First-principles data

Within r²SCAN+rVV10, the Ruddlesden-Popper phase Sr5Ti4O13 with 1 Hf substituted for Ti in a cell of 2 formula units (no residual stress, S.G. C2, a ≤ b in the ideal RP frame) (remark: this method missed its lab check; functionals disagree on whether it's polar) is found to have an a-axis soft-mode frequency of 36 cm-1, a soft-mode frequency along the b axis of 35 cm-1, a soft-mode wavenumber along c of 118 cm-1, an a-axis soft-mode contribution normalized to the a-axis ionic dielectric constant of 0.52, a proportion of the ionic dielectric response along b arising from the soft phonon of 0.50 and a fraction of the c-axis ionic permittivity due to the soft mode of 0.12.
an anatase TiO2 supercell of 16 formula units with 1 La and 1 P substituting for Ti (most stable configuration found, fully relaxed cell, P1 symmetry, ideal anatase axes with a ≤ b) was studied in r²SCAN+rVV10 (remark: this method missed its lab check; the cell is polar, so this may be a frozen ferroelectric's response), where its a-axis soft-mode frequency equals 290 cm-1, its soft-mode frequency along the b axis equals 138 cm-1, its soft-mode wavenumber along c equals 301 cm-1, its a-axis soft-mode contribution normalized to the a-axis ionic dielectric constant equals 0.22, its proportion of the ionic dielectric response along b arising from the soft phonon equals 0.12 and its fraction of the c-axis ionic permittivity due to the soft mode equals 0.05.
Ruddlesden-Popper-type Ba4Ti3O10 (stress-free, space group Fmm2, the ideal Ruddlesden-Popper cell's axes a ≤ b) was studied in DFT-LDA (remark: the same calculation in r2SCAN+rVV10 missed its lab check; the cell is polar, so this may be a frozen ferroelectric's response), where its a-axis soft-mode frequency equals 118 cm-1, its soft-mode frequency along the b axis equals 118 cm-1, its soft-mode wavenumber along c equals 122 cm-1, its a-axis soft-mode contribution normalized to the a-axis ionic dielectric constant equals 0.59, its proportion of the ionic dielectric response along b arising from the soft phonon equals 0.59 and its fraction of the c-axis ionic permittivity due to the soft mode equals 0.14.
the Ruddlesden-Popper phase Sr5Ti4O13 with 2 Zr substituted for Ti in a cell of 2 formula units (lowest arrangement found, stress-free, space group Cc, the ideal Ruddlesden-Popper cell's axes a ≤ b) was studied in DFT (PBEsol) (remark: the same calculation in r2SCAN+rVV10 missed its lab check; the cell is polar, so this may be a frozen ferroelectric's response), where its a-axis soft-mode frequency equals 119 cm-1, its soft-mode frequency along the b axis equals 119 cm-1, its soft-mode wavenumber along c equals 218 cm-1, its a-axis soft-mode contribution normalized to the a-axis ionic dielectric constant equals 0.11, its proportion of the ionic dielectric response along b arising from the soft phonon equals 0.11 and its fraction of the c-axis ionic permittivity due to the soft mode equals 0.18.
the Ruddlesden-Popper phase Sr4Ti3O10 with 2 Ba substituted for Sr in a cell of 2 formula units (minimum-energy arrangement found, unstressed, space group I4mm, Ruddlesden-Popper parent axes a ≤ b) was studied in DFT-LDA (remark: the same calculation in r2SCAN+rVV10 missed its lab check; functionals disagree on whether it's polar; the cell is polar, so this may be a frozen ferroelectric's response), where its a-axis soft-mode frequency equals 64 cm-1, its soft-mode frequency along the b axis equals 64 cm-1, its soft-mode wavenumber along c equals 187 cm-1, its a-axis soft-mode contribution normalized to the a-axis ionic dielectric constant equals 0.30, its proportion of the ionic dielectric response along b arising from the soft phonon equals 0.30 and its fraction of the c-axis ionic permittivity due to the soft mode equals 0.22.
a superlattice of alternating rutile TiO2 and ZrO2 layers in the (101) orientation (2 cation planes alternating with 2, zero external stress, symmetry P21/c, a, b, c directions of undistorted rutile) was studied in r²SCAN+rVV10 (remark: this method missed its lab check; undoped rutile TiO2 comes out much too soft), where its a-axis soft-mode frequency equals 200 cm-1, its soft-mode frequency along the b axis equals 83 cm-1, its soft-mode wavenumber along c equals 97 cm-1, its a-axis soft-mode contribution normalized to the a-axis ionic dielectric constant equals 0.72, its proportion of the ionic dielectric response along b arising from the soft phonon equals 0.36 and its fraction of the c-axis ionic permittivity due to the soft mode equals 0.10.